Computed values

## bare ruthenium (0001) substrate, band of the symmetric Ru-F stretch of F bonded to three Ru (one mode per cell) at the reacting site before the step F* + SiF3* → SiF4 (earlier: SiF4 dissociates at its bond to F), 1.0 nm² cell
rev-vdW-DF2 results
remark: not checked against measurements
out-of-plane IR intensity per cell: 2.9 km/mol